Computed values

- LiCl (space group P63/mmc), neutral Cl vacancy, 48-atom cell: DFT-PBEsol net spin moment of the cell 1 μB, largest spin moment on one atom 0.009 μB
- Mn2TiS6 (space group P-3m1, trigonal), neutral S monovacancy (V_S) (site 2 of 3), 36-atom supercell: N12 (remark: doubtful: the moment doesn't fit the electron count, so bands are partly filled on this k-mesh) net spin moment of the cell 23.43 μB, largest spin moment on one atom 2.834 μB
- zirconium(IV) sulfide (ZrS2) (space group P6_3mc, hexagonal), As atom occupying a S lattice site (As_S) (site 1 of 2), site fraction 1/16: r2SCAN+D3(BJ) (remark: doubtful: the moment doesn't fit the electron count, so bands are partly filled on this k-mesh) net spin moment of the cell 0.556 μB, largest spin moment on one atom 0.198 μB
- FeFr3F6 (space group Fm-3m, cubic), Zn atom occupying a Fe lattice site (Zn_Fe), site fraction 1/4: DFT-PBEsol net spin moment of the cell 14 μB, largest spin moment on one atom 3.757 μB